Calculated properties

compound	space group	theory	result
In2Al2N3As	Pm	DFT-PBEsol	lattice constant a 5.613 angstrom; b lattice parameter 3.531 angstrom; c 6.194 angstrom; D$_{calc}$ 5.420 g/cm³; mean nearest-neighbour distance 2.035 angstrom; lattice angle β of the conventional cell 91.40 degrees
orthorhombic Ni$_{3}$Cu	#65	SevenNet-0 (machine-learned potential)	formation energy from the elements 0.07 eV atom⁻¹